First-principles data

Within B3LYP-D4/C-PCM, TS3 for Ge–O bond cleavage in Ge(OH)F2-OGe(OH)3 (GeO2 cluster model) by aqueous OH⁻ (3 further explicit waters, etchant at 1 mol/L, associative path; at this point: 2 H transfers) is found to have a Ge–O_LG distance (LG: leaving group) of 1.779 Å and an imag. freq. (abs. value) of 899 cm-1.
the first intermediate in the aqueous cleavage of the Ge-O bond of GeF3-OGe(OH)3 (a cluster model of GeO2) by F⁻ (3 further explicit waters, etchant at 1 mol/L, associative path; at this point: adduct) was studied in B3LYP-D4/C-PCM, where its Ge–O_LG distance (LG: leaving group) equals 1.765 Å.
the third intermediate in the aqueous cleavage of the Ge-O bond of GeF3-OGe(OH)3 (a cluster model of GeO2) by HF with H3O⁺ (3 further explicit waters, etchant at 1 mol/L, its parts already together, associative path; at this point: adduct) was studied in B3LYP-D4/C-PCM, where its Ge–O_LG distance (LG: leaving group) equals 1.977 Å.
the first transition state in the aqueous cleavage of the Ge-O bond of Ge(OH)3-OSi(OH)3 (a cluster model of SiGe's oxide) by H3PO4 (3 further explicit waters, etchant at 1 mol/L, associative path; at this point: Ge-O forms) was studied in B3LYP-D4/C-PCM, where its Ge–O_LG distance (LG: leaving group) equals 1.775 Å, its imag. freq. (abs. value) equals 91 cm-1, its interatomic distance r(Ge-O) for the developing bond equals 2.381 Å and its angle between the forming bond and the leaving-group bond equals 83 deg.
Within B3LYP-D4/C-PCM, the third transition state in the aqueous cleavage of the Ge-O bond of Ge(OH)3-OGe(OH)3 (a cluster model of GeO2) by two HF (3 further explicit waters, etchant at 1 mol/L, its parts already together, associative path; at this point: Ge-O breaks) is found to have a Ge–O_LG distance (LG: leaving group) of 2.634 Å and an imag. freq. (abs. value) of 58 cm-1.
Within ωB97X-D3(BJ), the homogeneous gas-phase protolytic reaction between GeH4 and HCOOH producing GeH3OCHO and H2 is found to have a Ge–O internuclear separation for the new bond in the first-listed product of 1.84 Å, a Mayer bond order of the new Ge-O bond in the first product of 0.89, a Hirshfeld charge q(Ge) in the first product of 0.40 e, a length of the new H-H bond in the second product of 0.76 Å and a Mayer bond order (MBO) of the H–H bond formed in the second product of 1.00.
the first intermediate in the aqueous cleavage of the Ge-O bond of Ge(OH)3-OGe(OH)3 (a cluster model of GeO2) by H2O2 (keeping its O-O bond) (3 further explicit waters, etchant at 1 mol/L, associative path; at this point: adduct) was studied in B3LYP-D4/C-PCM, where its Ge–O_LG distance (LG: leaving group) equals 1.825 Å.
Within B3LYP-D4/C-PCM, the first transition state in the aqueous cleavage of the Ge-O bond of Ge(OH)3-OSi(OH)3 (a cluster model of SiGe's oxide) by HF with H3O⁺ (3 further explicit waters, etchant at 1 mol/L, its parts already together, associative path; at this point: Ge-F forms and H transfer) is found to have a Ge–O_LG distance (LG: leaving group) of 1.766 Å, an imag. freq. (abs. value) of 156 cm-1, an interatomic distance r(Ge-F) for the developing bond of 2.405 Å and an angle between the forming bond and the leaving-group bond of 84 deg.
the fourth transition state in the aqueous cleavage of the Ge-O bond of GeCl2(OH)-OGeH3 (a cluster model of GeO2) by acid hydrolysis with H3O⁺ (3 further explicit waters, etchant at 1 mol/L, associative path; at this point: Ge-O breaks) was studied in B3LYP-D4/C-PCM, where its Ge–O_LG distance (LG: leaving group) equals 2.572 Å and its imag. freq. (abs. value) equals 52 cm-1.
Within B3LYP-D4/C-PCM, the first intermediate in the aqueous cleavage of the Ge-O bond of GeCl3-OGeH3 (a cluster model of GeO2) by OH⁻ (3 further explicit waters, etchant at 1 mol/L, associative path; at this point: adduct) is found to have a Ge–O_LG distance (LG: leaving group) of 1.777 Å.
the second transition state in the aqueous cleavage of the Ge-O bond of Ge(OH)2F-OSiH3 (a cluster model of SiGe's oxide) by water (3 further explicit waters, in pure water, associative path; at this point: H transfer) was studied in B3LYP-D4/C-PCM, where its Ge–O_LG distance (LG: leaving group) equals 1.790 Å and its imag. freq. (abs. value) equals 527 cm-1.
Within B3LYP-D4/C-PCM, the 1st intermediate of aq. Ge-O cleavage by NH3 (Ge(OH)3-OGe(OH)3, cluster model for GeO2) (3 further explicit waters, etchant at 1 mol/L, associative path; at this point: adduct) is found to have a Ge–O_LG distance (LG: leaving group) of 1.879 Å, a Ge–N bond distance (new bond) of 2.082 Å and an angle θ between the newly formed bond and the bond to the leaving group (LG) of 176 deg.
the fifth transition state in the aqueous cleavage of the Ge-O bond of GeF3-OGe(OH)3 (a cluster model of GeO2) by HCl (3 further explicit waters, etchant at 1 mol/L, its parts already together, associative path; at this point: Ge-O breaks) was studied in B3LYP-D4/C-PCM, where its Ge–O_LG distance (LG: leaving group) equals 2.882 Å and its imag. freq. (abs. value) equals 61 cm-1.
Within ωB97X-D3(BJ), gaseous Ge(OEt)⁻ (triplet, anion of: ethoxogermanium) is found to have a distance between Ge and O of 1.892 Å.
the intermediate in the aqueous cleavage of the Ge-O bond of GeH(GeH3)2-OH (a cluster model of germanium) by HF with H3O⁺ (3 further explicit waters, etchant at 1 mol/L, its parts already together, associative path; at this point: adduct) was studied in B3LYP-D4/C-PCM, where its Ge–O_LG distance (LG: leaving group) equals 2.526 Å, its Ge–F bond distance (new bond) equals 1.906 Å and its angle θ between the newly formed bond and the bond to the leaving group (LG) equals 174 deg.
Within B3LYP-D4/C-PCM, the first intermediate in the aqueous cleavage of the Ge-O bond of Ge(OH)3-OSiH3 (a cluster model of SiGe's oxide) by NH3 (3 further explicit waters, etchant at 1 mol/L, associative path; at this point: adduct) is found to have a Ge–O_LG distance (LG: leaving group) of 1.862 Å, a Ge–N bond distance (new bond) of 2.083 Å and an angle θ between the newly formed bond and the bond to the leaving group (LG) of 175 deg.